DFT results

| Compound | Case | Functional | Remark | Result |
|---|---|---|---|---|
| reaction Rh(cod)(Cp)* → Rh(Cp)* + cod* on Rh(211) | cod: 1,5-cyclooctadiene | harmonic transition-state theory on RPBE//rev-vdW-DF2 | DFT didn't follow the whole path | common logarithm of the rate constant of the back reaction in s⁻¹ per site, at 300 °C and unit coverages -8.2; base-10 logarithm of the reactive sticking coefficient at 300 °C -8.3 |
| Ru(CH3C(O)CHC(CH2)O)(acac)* → Ru(acac)* + CH3C(O)CHC(CH2)O* on the Ru(10-11) surface | acac: acetylacetonate | harmonic transition-state theory on rev-vdW-DF2 | this method missed its lab check on barriers; close to its periodic image, so may depend on the cell's size | common logarithm of the rate constant of the back reaction in s⁻¹ per site, at 300 °C and unit coverages -2.7 |
| *NH3 + *O → *NH2 + *OH on the mixed Co/Si-terminated CoSi(100) surface | - | harmonic transition-state theory on r²SCAN+rVV10//rev-vdW-DF2 | the same calculation in rev-vdW-DF2 missed its lab check on barriers; the energy of spin polarization is rev-vdW-DF2's; the slab's lower magnetic state isn't used | common logarithm of the rate constant of the back reaction in s⁻¹ per site, at 300 °C and unit coverages 4.3 |
| the reaction Al(acac)(CH3)* → Al(CH3)* + acac* on Al/Co-terminated CoAl(110) | acac: acetylacetonate | harmonic transition-state theory on optB88-vdW//rev-vdW-DF2 | the same calculation in rev-vdW-DF2 missed its lab check on barriers; the saddle has no imaginary mode on a rigid slab; DFT didn't follow the whole path | common logarithm of the rate constant of the back reaction in s⁻¹ per site, at 300 °C and unit coverages 10.0 |
| the reaction Al(CH3)3* → Al(CH3)2* + CH3* on Al-terminated θ-CuAl2(001) precovered with 15.7 Al per nm² | 1.46 nm² cell | harmonic transition-state theory on rev-vdW-DF2 | this method missed its lab check on clean surfaces' barriers; the surface itself rearranges | common logarithm of the rate constant of the back reaction in s⁻¹ per site, at 300 °C and unit coverages 8.4; base-10 logarithm of the reactive sticking coefficient at 300 °C 0.0 |
| dissociation of adsorbed SiClN(CH3)2 into adsorbed N(CH3)2 and SiCl on the Si-terminated (112) surface of tetragonal MoSi2 | - | harmonic transition-state theory on RPBE//rev-vdW-DF2 | the surface itself rearranges | common logarithm of the rate constant of the back reaction in s⁻¹ per site, at 300 °C and unit coverages 8.3 |
| reaction of adsorbed Al(CH3)3 with adsorbed WF6 to form adsorbed Al(CH3)3F and WF5 on W(110) | - | harmonic transition-state theory on rev-vdW-DF2 | this method missed its lab check on barriers; a pose with a barely broken bond is lower; no saddle, as the path falls straight to the products; further bonds break past the saddle | common logarithm of the rate constant of the back reaction in s⁻¹ per site, at 300 °C and unit coverages -1.7 |
| the reaction Ir(EtCp)(cod)* → Ir(cyclo[C(CHCH3)CHCHCHCH])(cod)* + H* on Si-terminated IrSi(011) (axes b < a < c) | cod: 1,5-cyclooctadiene | harmonic transition-state theory on RPBE//rev-vdW-DF2 | the barrier may be too low, as DFT didn't follow the whole path; the barrier may be far too high, as the path may not begin at the reactant's lowest pose | common logarithm of the rate constant of the back reaction in s⁻¹ per site, at 300 °C and unit coverages 6.4; base-10 logarithm of the reactive sticking coefficient at 300 °C -14.0 |
| the reaction AlH(acac)* → Al(acac)* + H* on Al/Ir-terminated IrAl(110) | acac: acetylacetonate | harmonic transition-state theory on rev-vdW-DF2 | this method missed its lab check on barriers | common logarithm of the rate constant of the back reaction in s⁻¹ per site, at 300 °C and unit coverages 11.2 |
| reaction Al(N(CH3)2)* + H* → Al* + HN(CH3)2* on Al-terminated Al3Ta(110) | - | harmonic transition-state theory on optB88-vdW//rev-vdW-DF2 | the same calculation in rev-vdW-DF2 missed its lab check on barriers | common logarithm of the rate constant of the back reaction in s⁻¹ per site, at 300 °C and unit coverages 3.5 |
| surface reaction Mo(NH3)Cl2(ads) → MoCl2(ads) + NH3(ads) on Mo/N-terminated β-Mo2N(001) | - | harmonic transition-state theory on rev-vdW-DF2 | this method missed its lab check on barriers; the program warned about an electronic state | common logarithm of the rate constant of the back reaction in s⁻¹ per site, at 300 °C and unit coverages 5.8 |
| scission of surface-bound CH2CC(C)CHCHC into surface-bound CH2CCCHCHC and a carbon adatom on the Ni/Si termination of NiSi(111) | - | harmonic transition-state theory on r²SCAN+rVV10//rev-vdW-DF2 | the same calculation in rev-vdW-DF2 missed its lab check on barriers; the surface itself rearranges | common logarithm of the rate constant of the back reaction in s⁻¹ per site, at 300 °C and unit coverages -0.8 |